DFT results

[DD-PBE0 on r2SCAN+rVV10 geometries] rutile-type TiO2 with 1 Al and 1 Ta substituted on the Ti sublattice per 8-formula-unit cell, lowest-energy arrangement identified, zero stress, space group Cm (No. 8) (remark: not checked against measurements): calculated bandgap = 3.3 eV